DFT results

Task: estimate the LDA on r²SCAN geometries result for the antiphase boundary on (111) in Cu3Au [Pm-3m] (with a shift of 1/2[1-10]) (remark: the same calculation in r2SCAN missed its lab check).
Answer: fault energy per unit area 113 mJ/m²

Task: estimate the LAK + Boltzmann transport with a constant mean free path result for TiAs [P63/mmc] (r2SCAN structure) (remark: the same calculation in r2SCAN missed its lab check).
Answer: ordinary RH at 295 K (H ∥ a, low-field limit, negative if electron-like) -1.08 ×10⁻¹⁰ m³/C, low-field ordinary Hall coeff. (295 K, B ∥ c, n-type negative) -3.52 ×10⁻¹⁰ m³/C and ordinary ⟨RH⟩ (295 K, B → 0, orientation average) -1.89 ×10⁻¹⁰ m³/C

Q: What does r2SCAN give for Si [Fd-3m] (under a constant hydrostatic tension of 2 GPa, in shear on (111) along [11-2], other stresses relaxed, stress and strain counted from the hydrostatic state)?
A: The strain enthalpy at 1.4% shear strain is 0.7 meV atom⁻¹, the strain enthalpy at 3.5% shear strain is 4.6 meV atom⁻¹, the strain enthalpy at 7% shear strain is 17.9 meV atom⁻¹, the strain enthalpy at 10.5% shear strain is 39.0 meV atom⁻¹, the strain enthalpy at 14% shear strain is 66.8 meV atom⁻¹ and the strain enthalpy at 17.5% shear strain is 99.6 meV atom⁻¹.

Task: estimate the transition-state theory with Eckart tunneling on ωB97M-V//ωB97X-D3(BJ) result for the gas-phase reaction CoCp2 + Si(OH)(NH2)3 → Co(OSi(NH2)3)Cp + CpH (second reactant: a molecular model of a silanol on nitride; surface modeled: silicon nitride) (remark: not checked against measurements; another of the model's groups binds in the highest saddle, which may lie too low; needs a change of spin, so may be far slower).
Answer: log10 of the reaction probability per collision (100 °C, quartet path, high-pressure limit) -12.0, log10 of the reaction probability per collision (200 °C, quartet path, high-pressure limit) -10.7, log10 of the reaction probability per collision (300 °C, quartet path, high-pressure limit) -9.8 and log10 of the reaction probability per collision (400 °C, quartet path, high-pressure limit) -9.2

Task: estimate the r2SCAN result for Ni segregated at the Σ5 (210)[001] symmetric tilt grain boundary in fcc Cu (one Cu atom replaced by solute per 0.86 nm² of GB, 1.7 Å from the boundary plane) (remark: this method missed its lab check).
Answer: segregation energy ΔE_seg from a bulk Cu substitutional site (negative if bound) 0.09 eV

Task: estimate the transition-state theory on RPBE with r²SCAN+rVV10's prefactor result for one adsorbed Mo atom on an Ag(100) substrate (remark: the same calculation in r2SCAN+rVV10 missed its lab check on barriers; the prefactor is assumed, and may be tenfold off).
Answer: per-path rate constant for adatom exchange with a surface atom at 25 °C 190000 s⁻¹, per-path rate constant for adatom exchange with a surface atom at 100 °C 5.2e+06 s⁻¹, per-path rate constant for adatom exchange with a surface atom at 250 °C 2.3e+08 s⁻¹ and per-path rate constant for adatom exchange with a surface atom at 400 °C 1.8e+09 s⁻¹

Task: estimate the r2SCAN result for an O atom (bonded to 1 In and 2 Ga at 1.86 to 2.15 Å) in amorphous In-Ga oxide (In:Ga = 2:1) (defect-free, quenched sample 1) (remark: such values missed their lab check; a learned potential made the glass).
Answer: oxygen-17 quadrupolar coupling C_Q 5.52 MHz and EFG asymmetry parameter η 0.21

Task: estimate the LAK on r²SCAN geometries result for an In atom (bonded to 5 O; 3.92 Å from the defect) at an O vacancy holding one H (charge +1; as H on metal; the missing O was bonded to 2 In, 1 Ga and 1 Zn; nearest metals In at 2.1 Å, Zn at 2.2 Å, Ga at 2.2 Å, In at 2.8 Å and Ga at 3.3 Å) in a-InGaZnO4 obtained at a quenching rate of 3 K ps⁻¹ (remark: such values missed their lab check, which had only other elements; a learned potential made the glass; includes a lasting rearrangement of the glass).
Answer: QCC C_Q for In-115 141 MHz